| Compound | Symmetry | Case | Theory | Remark | Result |
|---|---|---|---|---|---|
| CsAgF3(100) surface | I4/mcm | 9.5 Å film | r2SCAN meta-GGA | - | electronic density of states near the Fermi level (within about 0.2 eV) 0.239 states/eV per atom |
| ordered Hf0.5Ti1.5CN | Pmm2 | V_N× (site 1 of 2), 32-atom cell | DFT-LDA | - | electronic density of states near the Fermi level (within about 0.4 eV) 0.291 states/eV per atom |
| alpha-PbF2(010) surface | - | 3.9 Å film | r2SCAN meta-GGA | - | ionisation energy 7.16 eV |
| RbWN2F | P4/mmm | - | DFT-LDA | - | K0 186 GPa |
| ScZn3 | P63/mmc | Hf_Sc, 25% Hf | AM05 | - | electronic density of states near the Fermi level (within about 0.4 eV) 0.442 states/eV per atom |
| HfS3 | P21/m | 2D sheet, 3 layers | PBE+D3(BJ) | - | ionisation energy 5.87 eV |
| PtPdGeSi(010) surface | P21/m | 7.2 Å film | r2SCAN meta-GGA | - | electronic density of states near the Fermi level (within about 0.2 eV) 0.338 states/eV per atom |
| CrF2(010) surface | P21/c | 9.3 Å film | PBE+U | - | magnetic moment 1.33 μB per atom |
| LiTiO2 | - | (001) film, about 8 Å thick | optB88-vdW | - | E_vac − EF 2.66 eV |
| Sc3InN4 | P4/mmm | C substituting for N (next to 6 Sc), 1 in 16 | DFT (PBE) | doubtful | total spin magnetic moment of the cell 0.480 μ_B; largest on-site spin moment 0.088 μ_B |
| NbW3S8 | Pmm2 | neutral Li interstitial, 24-atom cell | rev-vdW-DF2 | - | electronic density of states near the Fermi level (within about 0.4 eV) 0.133 states/eV per atom |
| ordered SiAs0.5P0.5 | - | V_As× (site 3 of 3) in a sheet, 36-atom cell | DFT (PBE) | - | thickness excluding van der Waals radii 4.909 Å; mean outward NN displacement Δr around the defect -0.195 Å; maximum host-atom displacement Δr_max 0.530 Å |
| TiMoN2 | P-6m2 | - | DFT (PBE) | doubtful: it includes the strain energy of another functional's geometry | ΔHf -1.06 eV/atom |
| SrAuSi3 | I4mm | V_Sr×, 25-atom cell | r2SCAN meta-GGA | - | mean outward NN displacement Δr around the defect -0.033 Å; maximum host-atom displacement Δr_max 0.089 Å |
| B2 KCl | Pm-3m | (110) surface, 13.2 Å film | r2SCAN meta-GGA | - | average nearest-neighbour interatomic distance 3.240 Å; film thickness (nucleus to nucleus) 10.69 Å; shortest interatomic distance 3.213 Å |
| ordered In0.4Ga0.4Al0.2As | Cm | - | SevenNet-l3i5 (machine-learned potential) | - | atomic volume 26.0 Å³ per atom |